Simulation summary

1. TlInBr2Cl [P1]: PBEsol electron effective mass m* 0.38 m_0
2. In2Ga2TeS5 [Cm]: r²SCAN+rVV10 electron effective mass m* 0.22 m_0